Computed values

When the band of the antisymmetric deformation of SnH3 bonded to Si (2 modes per cell) at the reacting site after the step SnH4(g) → SnH3* + H* (at an adatom and the nearest rest atom (bare Si and bare Si)) on clean Si(111)-2×2 with adatoms (1.5 nm² surface cell) is calculated with GGA-PBEsol (remark: not checked against measurements; the product may have lower forms; rough, from few k-points), the IR band intensity per simulation cell (sum over both field directions parallel to the surface) is 140 km/mol.

We ran GGA-PBEsol on the band of the symmetric N-H stretch of weakly hydrogen-bonded NH2 bonded to Si (one mode per cell) at the reacting site after the step N-H* + SiMe3Cl → N-SiMe3* + HCl on β-Si3N4(0001) surface terminated with 6.0 NH2 and 6.0 NH per nm² (1.5 nm² surface cell) (remark: not checked against measurements; the product may have lower forms; rough, from few k-points) and found that its IR band intensity per simulation cell (sum over both field directions parallel to the surface) is 210 km/mol.

When the band of the Hf-N stretch of N bonded to two C and Hf (mixed with the rock of CH3 bonded to N; skeletal bend at N bonded to two C and Hf; the 2nd highest in wavenumber of 3 such; one mode per cell) at the reacting site after the step O-H* + Hf(NEtMe)4 → O-Hf(NEtMe)3* + HNEtMe on Ge(100)-2×1 saturated with one OH and one H per dimer (OH groups aligned on one side of the row) (1.3 nm² surface cell) is calculated with GGA-PBEsol (remark: not checked against measurements; the product may have lower forms; rough, from few k-points), the IR band intensity per simulation cell (sum over both field directions parallel to the surface) is 41 km/mol.

We ran rev-vdW-DF2 on the band of the rock of CH3 bonded to Ru and Si (mixed with the rock of CH3 bonded to Si; the highest in wavenumber of 3 such; one mode per cell) at the reacting site before the step Cl* + SiMe3* → SiMe3Cl (earlier: SiMe3Cl dissociates at its bond to Cl) on clean Ru(0001) (1.0 nm² surface cell) (remark: not checked against measurements) and found that its IIR per cell (E ⊥ surface) is 33 km/mol.

When the band of the O-H stretch of OH bonded to Si (2 modes per cell) at the reacting site before the step O-H* + InMe3 → O-InMe2* + CH4 on α-cristobalite SiO2(101) with 4.9 single silanols per nm² (1.6 nm² cell) is calculated with GGA-PBEsol (remark: not checked against measurements; rough, from few k-points), the IR band intensity per simulation cell (sum over both field directions parallel to the surface) is 790 km/mol.

We ran rev-vdW-DF2 on the band of the bend of OH bonded to two Hf (the highest in wavenumber of 3 such; one mode per cell) at the reacting site before the step O-HfCl3* + H2O → O-HfCl2(OH)* + HCl (earlier: HfCl4 binds at O-H and loses Cl as HCl) on OH-covered monoclinic HfO2(-111) (2.3 terminal OH nm⁻², 2.3 bridging OH nm⁻²) (1.3 nm² surface cell) (remark: not checked against measurements) and found that its IIR per cell (E ⊥ surface) is 64 km/mol.

We ran r2SCAN+rVV10 on the band of the O-H stretch of weakly hydrogen-bonded OH bonded to two Al and Mo (one mode per cell) at the reacting site after the step O-H* + O-MoF5* → (O)2MoF4* + HF (earlier: MoF6 binds at O-H and loses F as HF) on hydroxylated α-Al2O3(0001) (15.3 bridging OH/nm²) (1.4 nm² surface cell) (remark: not checked against measurements; the product may have lower forms) and found that its IIR per cell (E ⊥ surface) is 1.5 km/mol.

We ran r2SCAN+rVV10 on the band of the symmetric N-H stretch of weakly hydrogen-bonded NH2 bonded to Al and Hf (one mode per cell) at the reacting site after the step N-H* + Hf(NEtMe)4 → N-Hf(NEtMe)3* + HNEtMe on AlN(10-10), with one NH2 on each top Al and one H on each top N (0.9 nm² cell) (remark: not checked against measurements; noisy force constants; the product may have lower forms) and found that its IIR per cell (E ⊥ surface) is 1.2 km/mol.